Simulation summary

According to r²SCAN, Nb$_{2}$YCs$_{3}$O$_{8}$ in P$\bar{3}$m1 has an E$_{form}$ of -2.8 eV/atom.